First-principles data

Crystal; Space group; Theory; Remark; Result
Ba2TiSnO6; P4/mmm; PBE0; -; calculated smallest direct gap 5.096 eV
RuRhGa₂; P4/mmm, #123; PET-OMat-S (machine-learned potential); without LO-TO splitting; top optical phonon 244 cm-1